Computed values

Within DFT-LDA, tetragonal Cd4MnPd5 [P4/mmm] (spin polarization neglected) is found to have a D(E) averaged from about 0.4 eV below to about 0.4 eV above EF of 0.682 states/eV per atom and a total energy relative to the ferromagnetically initialized calculation of 871.3 meV per Mn atom. WTi2IrO8 [Cmm2] was studied in DFT-LDA, where its D(E) averaged from about 0.4 eV below to about 0.4 eV above EF equals 0.242 states/eV per atom.